Computed values

[r²SCAN+rVV10] fluorinated monoclinic ZrO2(-111) surface at a F coverage of 18.0 nm⁻², top Zr atom (originally bonded to 6 F; already out on the surface, 6.4 Å from its lattice site) carrying 2 dmae (the surface has 2 F fewer; dmae = 2-dimethylaminoethoxide), for a reconstructed variant of the surface, lateral cell area 1.33 nm² (remark: includes a rearrangement of the surface; the surface has many rebuilt forms, and lower ones may exist; the surface is metastable, as it has a lower form): Bader partial charge on the zirconium atom = 2.71 e, sum of the Bader charges of the ligands = -1.04 e, outward shift of the Zr atom = -0.71 Å, bond length from the Zr atom to its nearest bonded surface atom = 2.09 Å, Nb(Zr–surface), remaining = 3